Calculated properties

formula & symmetry & case & functional & remark & result \\
\hline
monoclinic ZrO$_2$ & P2$_1$/c, No. 14 & Ga$_{Zr}$ defect, charge +2, spin 3/2, about C1 symmetry, nucleus: O with 2 Zr at 2.05 to 2.11 Å and 1 O at 2.30 Å, 3.07 Å from the atom with the most spin & DD-PBE0 on HSE06 geometries & a lower, rearranged state exists & isotropic ¹⁷O hyperfine constant A$_{iso}$ -14.5 MHz; anisotropic ¹⁷O hyperfine coupling constant b (A∥ = a + 2b) -32.6 MHz; oxygen-17 quadrupole coupling constant (QCC) -11.1 MHz; Voronoi spin population of the atom 0.627 electrons \\
monoclinic HfO$_2$ & - & C$_{O}$-La$_{Hf}$ complex, charge -2, spin 1/2, on the O site with 4 Hf at a mean 2.20 Å, about C1 symmetry, nucleus: O with 4 Hf at 2.09 to 2.34 Å, 2.65 Å from the atom with the most spin & DD-PBE0 on HSE06 geometries & - & isotropic ¹⁷O hyperfine constant A$_{iso}$ -18.9 MHz; anisotropic ¹⁷O hyperfine coupling constant b (A∥ = a + 2b) -4.66 MHz; Voronoi spin population of the atom 0.032 electrons \\